Calculated properties

formula	symmetry	method	me* [m_e]
C2H6Mg	P21/c	r2SCAN+D3(BJ)	0.47